Simulation summary

Crystal	Space group	Method	Volume magnetization μ0M [T]	Spin polarization P at the Fermi energy [%]
Ni8 P1 Sc2	No. 38	r²SCAN	0.097	-17
Ag3 I8 Th1	No. 166	r2SCAN+rVV10	0.026	-58